Simulation summary

Bi4CoMn7Sb4 (space group P-1, no. 2) | r²SCAN | net spin moment: 1.75 μB per atom